transition-state theory on r2SCAN+rVV10 predicts that the etch step (*O)3SiF + COF2(g) → (*O)2SiF2 + *OCOF (COF2 breaking the Si-O back bond) on hydroxylated α-cristobalite SiO2(101) (4.9 OH/nm², single silanols) (1.63 nm² surface cell) (remark: this method missed its lab check on barriers) has a log10 of the rate of crossing the barrier in s⁻¹ (from the gas at 1 Torr, per free site, 25 °C) of -23.8, a log10 of the rate of crossing the barrier in s⁻¹ (from the gas at 1 Torr, per free site, 250 °C) of -13.3, a log10 of the rate of crossing the barrier in s⁻¹ (from the gas at 1 Torr, per free site, 600 °C) of -7.5, a log10 of the rate constant of crossing the barrier in s⁻¹ (from the adsorbed state, 25 °C) of -20.2, a log10 of the rate constant of crossing the barrier in s⁻¹ (from the adsorbed state, 250 °C) of -6.7 and a log10 of the rate constant of crossing the barrier in s⁻¹ (from the adsorbed state, 600 °C) of 0.6.
transition-state theory on RPBE//r2SCAN+rVV10 predicts that the reaction GeH4(g) → GeH3* + H* (dissociative adsorption) at the two atoms of one dimer (bare Si and bare Si) on otherwise Cl-terminated Si(001)-(2×1) (2.36 nm² surface cell) (remark: r2SCAN+rVV10 missed its lab check on barriers) has a log10 of the rate of crossing the barrier in s⁻¹ (from the gas at 1 Torr, per free site, 400 °C) of 0.7, a log10 of the rate of crossing the barrier in s⁻¹ (from the gas at 1 Torr, per free site, 600 °C) of 1.3, a log10 of the rate of crossing the barrier in s⁻¹ (from the gas at 1 Torr, per free site, 800 °C) of 1.6 and a log10 of the rate of crossing the barrier in s⁻¹ (from the gas at 1 Torr, per free site, 1000 °C) of 1.9.
transition-state theory on rev-vdW-DF2//r2SCAN+rVV10 predicts that the etch step (*Si)2(*SiCl)GeCl + HCl(g) → (*Si)2GeCl2 + *SiHCl (HCl breaking the Ge-Si dimer bond) on Si0.5Ge0.5(100)-(2×1), with one Cl on each dimer atom (reactant-state bonds at one Ge centre: r(Ge–Cl) = 2.16 Å, r(Ge–Si) = 2.40/2.41/2.46 Å, cell area = 1.22 nm²) (remark: r2SCAN+rVV10 missed its lab check on barriers; one random arrangement of the alloy) has a log10 of the rate of crossing the barrier in s⁻¹ (from the gas at 1 Torr, per free site, 25 °C) of -20.9, a log10 of the rate of crossing the barrier in s⁻¹ (from the gas at 1 Torr, per free site, 250 °C) of -10.8, a log10 of the rate of crossing the barrier in s⁻¹ (from the gas at 1 Torr, per free site, 600 °C) of -5.3 and a log10 of the rate constant of crossing the barrier in s⁻¹ (from the adsorbed state, 25 °C) of -14.0.
transition-state theory on RPBE//r2SCAN+rVV10 gives the etch step (*C)3SiH + HF(g) → (*C)2SiHF + *CH (HF breaking the Si-C back bond) on hydrogen-terminated 4H-SiC(0001) with one Si-H bond per top-layer Si atom (0.98 nm² surface cell) (remark: r2SCAN+rVV10 missed its lab check on barriers; on the hexagonally stacked one of this polytype's two terraces) a log10 of the rate of crossing the barrier in s⁻¹ (from the gas at 1 Torr, per free site, 25 °C) of -40.0, a log10 of the rate of crossing the barrier in s⁻¹ (from the gas at 1 Torr, per free site, 250 °C) of -21.7 and a log10 of the rate of crossing the barrier in s⁻¹ (from the gas at 1 Torr, per free site, 600 °C) of -11.8.
transition-state theory on RPBE//r2SCAN+rVV10 predicts that the etch step NF3(g) → F (on 1 Ge) + NF2 (on 1 Ge) (NF3 breaking its N-F bond) on p(2×2) asymmetric-dimer reconstruction of bare Ge(100) (1.28 nm² surface cell) (remark: not checked against measurements) has a log10 of the rate of crossing the barrier in s⁻¹ (from the gas at 1 Torr, per free site, 25 °C) of -3.3, a log10 of the rate of crossing the barrier in s⁻¹ (from the gas at 1 Torr, per free site, 250 °C) of -0.7 and a log10 of the rate of crossing the barrier in s⁻¹ (from the gas at 1 Torr, per free site, 600 °C) of 0.9.